Simulation summary

With ωB97X-D3(BJ), we obtain for the entrance-channel complex of the gas-phase RuH2Cl2 + SiH4 → RuH3Cl + SiH3Cl exchange reaction (on the triplet surface) a ΔS with respect to the free reactants at 298 K and 1 bar of -139.0 J/(mol K), a Ru–Si bond length (additional bond between the reactants) of 2.72 angstrom, a MBO of the extra Ru–Si bond between the two reactants of 0.28, a Ru–H bond length (additional bond between the reactants) of 2.19 angstrom, a MBO of the extra Ru–H bond between the two reactants of 0.14 and a net Hirshfeld charge on the first reactant moiety of -0.10 e.
With RPBE//r2SCAN+rVV10, we obtain for the etch step (*O)3SiCl + HF(g) + NH3(g) → (*O)2SiClF + *OH + NH3(g) (HF breaking the Si-O back bond, with NH3 as the proton's relay) on (101) surface of α-cristobalite SiO2 with 4.9 chlorine atoms per square nanometer (lateral cell size: 1.63 nm²) (remark: r2SCAN+rVV10 missed its lab check on barriers) an activation barrier relative to the adsorbed reactants of 1.03 eV, a barrier height relative to the separated reactants of 0.77 eV and a transition-state energy relative to the adsorbed products of 0.30 eV.
With DLPNO-CCSD(T)/CBS//B3LYP-D4 plus ωB97M-V/SMD solvation, we obtain for the aqueous-phase scission of the Si–Si bond in SiH3-SiH3 (a molecular model of silicon) by HF (plus 2 explicit H2O, etchant conc. 1 M, proceeding associatively) (remark: this method missed its lab check; the change with temperature is unreliable) a log10 of the per-bond transition state theory rate in s⁻¹ at 80 °C in 1 M etchant of -7.9.
Calculations on the gas-phase dissociative ionization e⁻ + TeCl(SMe) → TeCl + SMe⁺ (rearranged) + 2 e⁻ with CCSD(T)//ωB97X-D3(BJ) (remark: not checked against measurements) yield a thermochemical threshold at 0 K of 10.06 eV.
With r2SCAN+rVV10, we obtain for the reaction O-H* + Sn(NMe2)4 → O-Sn(NMe2)3* + HNMe2 (first ligand exchange) on hydroxylated monoclinic ZrO2(-111) with 2.3 singly coordinated (terminal) OH, 2.3 bridging OH and 2.3 H2O per nm² (1.33 nm² simulation cell) a d(H–N) at the TS (bond formed) of 1.29 angstrom, a d(Sn–O) at the TS (bond formed) of 2.14 angstrom, a TS bond length of the O–H bond that is cleaved of 1.21 angstrom, a TS bond length of the Sn–N bond that is cleaved of 2.14 angstrom and a lower bound on the size of the imaginary frequency along the reaction coordinate at the TS of 671 cm^-1.
With HSE06 on r2SCAN geometries, we obtain for an ordered alloy with cadmium at a site fraction x = 1/8 on the gallium sublattice of gallium arsenide (space group F-43m) (F-43m Ga7CdAs8 cell, zero net charge, (111)[11-2] shear deformation with all other strains free to relax) (remark: on a coarse k-mesh that may miss the band edges) a band gap at the r2SCAN peak stress (highest occupied to lowest unoccupied level, zero if the solute adds carriers) of 0.00 eV.
With ωB97M-V//ωB97X-D3(BJ), we obtain for gaseous Mo(acac)3 (name: tris(acetylacetonato)molybdenum) (remark: not checked against measurements; spin-contaminated) an EA (vertical) of 0.18 eV, an adiabatic electron affinity (EA_a) of 0.39 eV and a vertical detachment energy of the anion of 0.65 eV.
Calculations on the gas-phase reaction of (η5-C5H5)Ni(NO) with CH3OH to form Ni(CH3O)(NO) and C5H6 with PBE0-D3(BJ)//ωB97X-D3(BJ) (remark: the same calculation in ωB97M-V missed its lab check on transition metals' reaction enthalpies; spin-contaminated) yield an enthalpy change of the reaction at 298 K of 117.1 kJ mol⁻¹.
Calculations on a free-standing SnO2(110) thin film (rutile, P42/mnm, 6 cation layers) (2×1 cell, bare, 2 Ga_Sn + 1 V_O per 43 Å² cell, dopants in the second cation layer) with LDA on r2SCAN+rVV10 geometries (remark: the same calculation in r2SCAN+rVV10 missed its lab check) yield a segregation energy of Ga from the film's middle, negative if favorable of 0.048 eV per Ga.
Calculations on the reaction Ni(tmeda)Cl2(g) + H2O(g) → Ni(s) + tmeda(g) + 1/2 O2(g) + 2 HCl(g) (tmeda: tetramethylethylenediamine) with RPBE//rev-vdW-DF2 (remark: this method missed its lab check, putting depositions too far uphill) yield an electronic energy change of the reaction, ΔE of 2.68 eV, a ΔG_rxn (200 °C, each gas at 1 bar) of 1.25 eV, a ΔG_rxn (300 °C, each gas at 1 bar) of 1.01 eV and a ΔG_rxn (400 °C, each gas at 1 bar) of 0.78 eV.
Calculations on the V_Ir–B complex in iridium oxide (space group P4_2/mnm) (boron with 3 O in its first coordination shell) with r2SCAN yield a d_min(B-O) of 1.39 angstrom and a d(B–V_Ir) with the vacancy at the nearest ideal Ir site of 0.99 angstrom.
Calculations on the etch step CH3F(g) → CH3 (on 1 P) + F (on 1 In) (CH3F breaking its C-F bond) on bare InP(110) (1.47 nm² cell) with transition-state theory on RPBE//r2SCAN+rVV10 (remark: not checked against measurements) yield a log10 of the rate per vacant site in s⁻¹ for barrier crossing from the gas phase, 1 Torr and 25 °C of -12.8, a log10 of the rate per vacant site in s⁻¹ for barrier crossing from the gas phase, 1 Torr and 250 °C of -6.5 and a log10 of the rate per vacant site in s⁻¹ for barrier crossing from the gas phase, 1 Torr and 600 °C of -2.9.
With DD-RSH-CAM, we obtain for Sb on Mg's site in MgZn7Se8 (space group F-43m) (an ordered alloy) a charge-state transition level (+3/+2) referenced to the VBM of 0.40 eV, a charge-state transition level (+3/+2) under the CBM of 2.80 eV, a charge-state transition level (+2/+1) referenced to the VBM of 0.92 eV, a charge-state transition level (+2/+1) under the CBM of 2.28 eV, a charge-state transition level (+1/0) referenced to the VBM of 2.33 eV and a charge-state transition level (+1/0) under the CBM of 0.87 eV.
Calculations on the [Co(CH2N5)(OH)(H2O)4]⁺ cation in water (octahedral, singlet, ligand bound by 1 ring N; ligand, in any protonation state: 5-aminotetrazolate) with B3LYP-D4/C-PCM with 12 explicit outer waters yield a mean cobalt–ring nitrogen bond length of 1.906 angstrom, a mean cobalt–oxygen distance for coordinated OH⁻ of 1.872 angstrom, a mean Co–O(H2O) bond length of 1.945 angstrom, a number of H-bonds donated by the solute to the outer waters of 8 and a n_HB accepted from outer-shell waters of 5.
Calculations on CH3CNCH3 adsorbed on Al/Cu-terminated θ-CuAl2(101) with rev-vdW-DF2 (remark: this method missed its lab check) yield a formation energy taking CH4(g), NH3(g) and H2(g) as reference states of 2.51 eV.
Calculations on an O atom (neighbours Ga at 1.83 Å (which has 4 O), Ga at 1.92 Å (4 O), Zn at 1.98 Å (4 O); 2.48 Å from the defect) at an O vacancy holding one H (charge +1; as H on metal; the missing O was bonded to 3 Ga; nearest metals Ga at 1.8 Å, Ga at 2.3 Å, Ga at 3.1 Å, Zn at 3.1 Å and Ga at 3.5 Å) in Ga-Zn-O in the amorphous phase (Ga:Zn at. ratio 5:1) with LAK on r2SCAN geometries (remark: such values missed their lab check; a learned potential made the glass) yield a ¹⁷O NMR quadrupolar coupling parameter C_Q of 5.82 MHz and an asymmetry η_Q of the quadrupole coupling tensor of 0.57.
With LAK with a full core hole on r2SCAN geometries, we obtain for an O atom (neighbours Ga at 1.86 Å (which has 5 O), Zn at 1.93 Å (4 O), Zn at 1.95 Å (5 O); 3.22 Å from the defect) at an O vacancy (charge +2; the missing O was bonded to 1 Ga and 3 Zn; nearest metals Ga at 2.5 Å, Zn at 2.6 Å, Zn at 2.7 Å, Zn at 2.8 Å and Ga at 3.6 Å) in amorphous Ga-Zn oxide (Ga:Zn = 1:1) (1 eV broadening, energy scale calibrated to ZnO's measured peak) (remark: such values missed their lab check; a learned potential made the glass; includes a lasting rearrangement of the glass) an O K-edge absorption threshold (taken at a cross-section of 0.25 Mb) of 531.80 eV, an O K-edge absorption centroid position in the 528–548 eV window of 538.55 eV, an O K-edge XAS peak position (1st of 3 peaks) of 534.1 eV, an E_peak (O K-edge XAS, 2nd of 3 peaks) of 536.9 eV and an O K-edge XANES peak position (peak 3 of 3) of 544.1 eV.
With r2SCAN+rVV10//rev-vdW-DF2, we obtain for the reaction TiBr4(g) + 2 (CH3)3CNH2(g) → TiN(s) + CH3C(CH2)CH3(g) + CH3C(CH3)NH(g) + 4 HBr(g) + CH3(g) (remark: this method missed its lab check, putting depositions too far uphill) an electronic energy change of the reaction, ΔE of 5.80 eV, a ΔG_rxn (200 °C, each gas at 1 bar) of 2.27 eV, a ΔG_rxn (300 °C, each gas at 1 bar) of 1.69 eV and a ΔG_rxn (400 °C, each gas at 1 bar) of 1.11 eV.
Calculations on nitrogen vacancy near the Si3N4/GaN(1-100) interface (at a depth of 5.2 Å in amorphous Si3N4 from interface 2, 3-fold coordinated by Si) with HSE06 (remark: one site in one model; a metastable level; its rebonding leaves an atom further out short of a bond; this method missed its lab check) yield a vertical transition level relative to the valence band maximum of GaN, q = +2 → +3 of 1.32 eV, an E_rel (q: +2 → +3, after the vertical transition) of 1.49 eV and an offset ΔQ of the potential energy minima in the configuration coordinate diagram, +3/+2 of 2.9 amu^½ Å.
With r2SCAN, we obtain for a Zn atom (bonded to 4 O; 2.00 Å from the defect) at an O vacancy (charge +2; the missing O was bonded to 1 In and 3 Zn; nearest metals Zn at 2.0 Å, Zn at 2.0 Å, In at 2.4 Å, Zn at 2.5 Å and Zn at 2.9 Å) in amorphous 1:3:6 indium-gallium-zinc oxide (remark: such values missed their lab check; a learned potential made the glass) a nuclear quadrupole coupling constant C_Q of ⁶⁷Zn of -20.1 MHz and an asymmetry η_Q of the quadrupole coupling tensor of 0.83.
Calculations on CH3CH2O* on Ir(111) at an acac precoverage of 3.1 nm⁻² (1.61 nm² cell, acac: acetylacetonate) with optB88-vdW//rev-vdW-DF2 (remark: the same calculation in rev-vdW-DF2 missed its lab check on clean surfaces; the layer has a lower arrangement that the search missed; the search may have missed a lower arrangement of the layer) yield a formation energy taking CH4(g), H2O(g) and H2(g) as reference states of 1.95 eV.
Calculations on a surface Si atom (bonded to 3 Co and 3 Si, and to B of the adsorbate; level with the adsorbate-free surface's top heavy atom) beside intact adsorbed BH3 on bare CoSi2(111), ending in a Si-Co-Si trilayer (coverage 0.91 per nm²) with r2SCAN on r2SCAN+rVV10 geometries yield a ground-state QTAIM charge of Si of 0.61 e and a Bader charge of Si with the core hole (hole charge included) of -0.56 e.
Calculations on a C atom (bonded to 3 H and C; one of 2 alike) of intact adsorbed SiH3(NEt2) on Ru(0001), with a full layer of H in fcc hollows (coverage 0.99 per nm²) with PBEsol ΔSCF on r2SCAN+rVV10 geometries (remark: its lab check passed, but had no case like this; the hole is probably overscreened in this small cell) yield a C 1s core-level binding energy (CLBE, Fermi-level reference, aligned to one measured peak) of 284.82 eV.
With PBE0-D3(BJ)/SMD//B3LYP-D4 with no outer waters and a literature proton hydration energy, we obtain for the protolytic equilibrium [Ca(C3H2O4)(H2O)7] ⇌ H⁺ + [Ca(C3H2O4)(OH)(H2O)5]⁻ + H2O in aqueous medium (ligand, in any protonation state: malonate) (remark: the same calculation in ωB97M-V/SMD missed its lab check; the method's mean absolute error on like measurements is 4.1 log units) a pK_a at 25 °C of 17.1.